Crystal  Case  Functional  Remark  Result
gaseous SnCl3(OSiMe3)⁺  doublet, cation of: trichloro(trimethylsiloxo)tin  ωB97X-D3(BJ)  -  Hirshfeld charge on Sn 0.68 e; min. signed Hirshfeld charge on one Cl atom -0.10 e; maximum Hirshfeld atomic charge q_max(Cl) -0.07 e; Hirshfeld charge on the trimethylsiloxo ligand 0.59 e; spin population (Hirshfeld) of the tin atom 0.00; Hirshfeld spin population on each Cl atom 0.00
gaseous SnF4⁻  doublet, anion of: tin tetrafluoride  ωB97X-D3(BJ)  -  Hirshfeld charge on Sn 0.48 e; min. signed Hirshfeld charge on one F atom -0.38 e; maximum Hirshfeld atomic charge q_max(F) -0.35 e; spin population (Hirshfeld) of the tin atom 0.61; lowest Hirshfeld spin population among the fluorine atoms 0.04; highest Hirshfeld atomic spin density on any F atom 0.15
gaseous Sn(NCO)4  name: tetrakis(isocyanato)tin  ωB97X-D3(BJ)  -  Hirshfeld charge on Sn 0.89 e; Hirshfeld charge on each isocyanato ligand -0.22 e
gaseous SnMe2(NH2)⁺  singlet, cation of: amidodimethyltin  ωB97X-D3(BJ)  -  Hirshfeld charge on Sn 0.86 e; Hirshfeld charge q(CH3) of each methyl ligand 0.07 e; net Hirshfeld charge on the amido (NH2) group 0.00 e
gaseous Sn(dmamp)⁻  triplet, rearranged, anion of: (1-dimethylamino-2-methyl-2-propoxo)tin  ωB97X-D3(BJ)  -  Hirshfeld charge on Sn -0.46 e; spin population (Hirshfeld) of the tin atom 1.79
gaseous SnMe3(CF3)  name: trimethyl(trifluoromethyl)tin  ωB97X-D3(BJ)  -  Hirshfeld charge on Sn 0.51 e; Hirshfeld charge q(CH3) of each methyl ligand -0.09 e; net charge on the trifluoromethyl ligand from Hirshfeld population analysis -0.22 e
gaseous SnMeBr⁻  doublet, anion of: bromo(methyl)tin  ωB97X-D3(BJ)  -  Hirshfeld charge on Sn -0.24 e; Hirshfeld charge of the methyl ligand -0.32 e; Hirshfeld charge on Br -0.45 e; spin population (Hirshfeld) of the tin atom 0.88; Hirshfeld spin on the Me ligand 0.07; spin population (Hirshfeld) of the bromine atom 0.06
gaseous Sn(OH)(dmap)⁺  doublet, cation of: (1-dimethylamino-2-propoxo)(hydroxo)tin  ωB97X-D3(BJ)  -  Hirshfeld charge on Sn 0.74 e; Hirshfeld charge on the OH ligand -0.13 e; Hirshfeld charge on the 1-dimethylamino-2-propoxo ligand 0.39 e; spin population (Hirshfeld) of the tin atom 0.57; Hirshfeld ρ_s(OH ligand) 0.19; Hirshfeld spin population on the 1-dimethylamino-2-propoxo ligand 0.25
gaseous SnCl2(NCMe)⁺  doublet, cation of: (acetonitrile)dichlorotin  ωB97X-D3(BJ)  -  Hirshfeld charge on Sn 0.72 e; Hirshfeld charge on each Cl atom -0.06 e; Hirshfeld charge on the acetonitrile ligand 0.41 e; spin population (Hirshfeld) of the tin atom 0.59; Hirshfeld spin population on each Cl atom 0.18; Hirshfeld spin population on the acetonitrile ligand 0.05
gaseous SnH3(NMe2)⁻  doublet, anion of: (dimethylamido)trihydridotin  ωB97X-D3(BJ)  the ion is at best metastable  Hirshfeld charge on Sn -0.01 e; least positive Hirshfeld partial charge on a single terminal hydrogen at the tin center -0.21 e; most positive charge from Hirshfeld population analysis for a terminal hydrogen attached to the tin centre -0.16 e; Hirshfeld charge on the NMe2 ligand -0.47 e; spin population (Hirshfeld) of the tin atom 0.54; min. Hirshfeld spin pop. per terminal H on central Sn 0.00
gaseous SnCl3(StBu)⁻  doublet, anion of: (tert-butanethiolato)trichlorotin  ωB97X-D3(BJ)  -  Hirshfeld charge on Sn 0.33 e; min. signed Hirshfeld charge on one Cl atom -0.37 e; maximum Hirshfeld atomic charge q_max(Cl) -0.30 e; Hirshfeld charge on the tert-butanethiolato ligand -0.30 e; spin population (Hirshfeld) of the tin atom 0.43; lowest Hirshfeld spin population among the chlorine atoms 0.07
gaseous Sn(OH)(acac)⁻  doublet, anion of: (acetylacetonato)(hydroxo)tin  ωB97X-D3(BJ)  -  Hirshfeld charge on Sn 0.28 e; Hirshfeld charge on the OH ligand -0.35 e; total Hirshfeld charge of the acac fragment -0.94 e; spin population (Hirshfeld) of the tin atom 0.04; Hirshfeld ρ_s(OH ligand) 0.00; Hirshfeld spin population on the acetylacetonato ligand 0.95
gaseous Sn(NCO)4⁻  doublet, anion of: tetrakis(isocyanato)tin  ωB97X-D3(BJ)  -  Hirshfeld charge on Sn 0.67 e; least positive Hirshfeld charge on one isocyanato ligand -0.45 e; most positive Hirshfeld charge on one isocyanato ligand -0.39 e; spin population (Hirshfeld) of the tin atom 0.53; lowest Hirshfeld spin population on one isocyanato ligand 0.04; highest Hirshfeld spin population on one isocyanato ligand 0.19
gaseous SnMeF2  name: difluoro(methyl)tin  ωB97X-D3(BJ)  -  Hirshfeld charge on Sn 0.62 e; Hirshfeld charge of the methyl ligand 0.00 e; Hirshfeld charge on each F atom -0.31 e; spin population (Hirshfeld) of the tin atom 0.63; Hirshfeld spin on the Me ligand 0.25; Hirshfeld spin population on each F atom 0.06
gaseous Sn(tBu)⁺  singlet, cation of: (tert-butyl)tin  ωB97X-D3(BJ)  -  Hirshfeld charge on Sn 0.80 e; Hirshfeld charge on the tert-butyl group 0.20 e
gaseous Sn(GeH3)Cl3⁺  doublet, cation of: trichloro(germyl)tin  ωB97X-D3(BJ)  -  Hirshfeld charge on Sn 0.59 e; Hirshfeld charge on the germyl ligand 0.51 e; Hirshfeld charge on each Cl atom -0.03 e; spin population (Hirshfeld) of the tin atom 0.24; Hirshfeld spin population on the germyl ligand 0.45; Hirshfeld spin population on each Cl atom 0.10